Computed values

According to r²SCAN on HSE06 geometries, Sc on Hf's site next to interstitial H in monoclinic HfO2 (P21/c) (charge +1, spin 1/2, about C1 symmetry, nucleus: O with 3 Hf at 2.05 to 2.13 Å, 2.72 Å from the atom with the most spin) (remark: in a test radical the isotropic part was over 25% off the all-electron value) has an isotropic hyperfine interaction with the oxygen-17 nucleus of -8.72 MHz and a ¹⁷O anisotropic hfi parameter (A∥ − a)/2 of -10.3 MHz. According to PBEsol on HSE06 geometries, the Hf–vacancy complex (Hf_Al–V_Al) in alpha-Al2O3 (charge -1, spin 1/2, about C1 symmetry, nucleus: O with 4 Al at 1.86 to 2.02 Å, 2.5 Å from the atom with the most spin) has an isotropic hyperfine interaction with the oxygen-17 nucleus of -9.87 MHz, a ¹⁷O anisotropic hfi parameter (A∥ − a)/2 of -20.7 MHz and a net spin within the atom's Voronoi cell of 0.127 electrons.